At the r²SCAN level, Al3PAsSb (space group P3m1, no. 156) (remark: without LO-TO splitting) shows a top optical phonon of 445 cm-1.